Task: estimate the MACE-MPA-0 (machine-learned potential) result for trigonal TiWC [#156].
Answer: Hill-averaged shear modulus G_H 110.9 GPa, VRH Young's modulus 291.6 GPa, elastic stiffness constant C11 450.2 GPa, elastic stiffness constant C12 182.2 GPa, elastic stiffness constant C13 152.4 GPa and elastic stiffness constant C33 487.1 GPa

Task: estimate the HSE06 result for a sheet of ScBiSe2Te (bilayer, one layer rotated by 180°, Te directly above Sc) (remark: doubtful).
Answer: electron affinity (EA) 6.1 eV

Task: estimate the PBEsol result for a sheet of FeBr2 (iron(II) bromide).
Answer: magnetic moment 1.3 μ_B/atom

Task: estimate the LDA result for a sheet of SnS2 (tin disulfide) (parallel-stacked bilayer, S on top of Sn).
Answer: calculated E_g^dir 1.454 eV

Task: estimate the PBEsol result for orthorhombic Ti2SeS [#26] (superlattice with a 1 + 1 repeat).
Answer: average bond length from S to its 6 closest atoms 2.535 Å

Task: estimate the PBE result for tetragonal SnGeSi4 [#119] (superlattice with a 1 + 1 repeat).
Answer: isotropic aggregate V_P 6.183 km s⁻¹, transverse sound velocity v_t of the polycrystalline aggregate 3.711 km s⁻¹ and θ_D from elastic constants 427.9 K

Q: What does PET-MAD-S 1.6 (machine-learned potential) give for TiTa2VC2 [Pm]?
A: The bulk elastic modulus is 210 GPa.

Task: estimate the MACE-MPA-0 (machine-learned potential) result for trigonal GaSc2N3 [#164].
Answer: volume 11 Å3/atom

Q: What does PET-OMAD-S+D3(BJ) (machine-learned potential) give for tetragonal Zn4TeSeS2 [#115] (superlattice with a 1 + 1 repeat)?
A: The volume is 21 Å3/atom.

Task: estimate the r2SCAN result for a sheet of WSSe (parallel-stacked bilayer, Se on top of S) (remark: doubtful).
Answer: electron affinity (EA) 4.7 eV

Q: What does LDA give for a sheet of CrPI (two layers, parallel, P over Cr) (remark: doubtful)?
A: The work function φ is 4.3 eV.

Q: What does HSEsol give for a sheet of CdBr2 (cadmium bromide) (180°-twisted bilayer with Br directly above non-interfacial Br)?
A: The electron affinity (EA) is 3.9 eV.